Computed values

crystal; symmetry; system; theory; surface energy γ [J m⁻²]
Au3 Os5 Ta24; Im-3; (301) slab; r2SCAN; 3.06